Simulation summary

1. SrGa2Ge2O8 (P-3): DFT-r2SCAN maximum zone-centre phonon frequency ω_max of the modelled cell 1033 cm-1
2. InBr3 (indium bromide) (C2/m): r²SCAN+D3(BJ) maximum zone-centre phonon frequency ω_max of the modelled cell 205.4 cm-1
3. Ti-Ag compound TiAg2 (P6/mmm): EAM (force field) maximum zone-centre phonon frequency ω_max of the modelled cell 274.9 cm-1
4. BaPtO3 (barium platinum oxide) (Cmcm): DFT-r2SCAN maximum zone-centre phonon frequency ω_max of the modelled cell 585.2 cm-1
5. CsRbHBr (R3m): DFT-PBEsol maximum zone-centre phonon frequency ω_max of the modelled cell 521.7 cm-1
6. CsAlC2S6 (R-3): DFT-HSE06 maximum zone-centre phonon frequency ω_max of the modelled cell 933.4 cm-1
7. NaNbO3 (sodium niobium oxide) (R3m): DFT-PBEsol maximum zone-centre phonon frequency ω_max of the modelled cell 931.8 cm-1
8. KI2 (potassium iodide) (C2/m): DFT-PBEsol maximum zone-centre phonon frequency ω_max of the modelled cell 153.4 cm-1
9. YSeCl (Pmmn): MACE-MPA-0+D3(BJ) (machine-learned potential) maximum zone-centre phonon frequency ω_max of the modelled cell 257.0 cm-1
10. I2Cl (P1): r²SCAN+D3(BJ) maximum zone-centre phonon frequency ω_max of the modelled cell 313.4 cm-1
11. CsNbF3 (cesium niobium fluoride) (Pm-3m): DFT-PBEsol (remark: doubtful: the cells may be in different spin or electronic states, so their differences needn't come from the stated change) maximum zone-centre phonon frequency ω_max of the modelled cell 433.8 cm-1
12. Sr2LaFeRu2O9 (P-3m1): MACE-MPA-0 (machine-learned potential) maximum zone-centre phonon frequency ω_max of the modelled cell 711.7 cm-1
13. Mg3SSeTe (Cm): DFT-r2SCAN maximum zone-centre phonon frequency ω_max of the modelled cell 328.8 cm-1
14. Pb3SnSe4 (lead tin selenide) (C2/m): PET-OMat-S (machine-learned potential) maximum zone-centre phonon frequency ω_max of the modelled cell 137.2 cm-1
15. CaDyIr2Al (C2): MACE-MPA-0 (machine-learned potential) maximum zone-centre phonon frequency ω_max of the modelled cell 335.7 cm-1
16. MgInAlSe3S (P1): DFT-r2SCAN maximum zone-centre phonon frequency ω_max of the modelled cell 421.8 cm-1, ΔH_mix relative to MgInAlSe4 (I-4) and MgInAlS4 (I-4) 2.520 meV per atom